When HgCdTe2 in Cm is calculated with r²SCAN+rVV10, the max. phonon frequency is 158 cm⁻¹, the zone-center wavenumber νLO of the highest longitudinal mode is 158 cm⁻¹, the mean phonon frequency is 92 cm⁻¹, the equivalent Debye temperature for the first phonon frequency moment is 177 K, the largest frequency gap in the phonon band structure is 7 cm⁻¹ and the vibrational zero-point energy is 17.1 meV/atom.

We ran HSE06 hybrid DFT on CaSeO₄ in Cmce and found that its ε∞ is 2.74, its refraction index is 1.66, its optical anisotropy Δn is 0.074, its normal-incidence reflectance below the band gap is 0.061 and its αe is 7.26 Å³ per formula unit.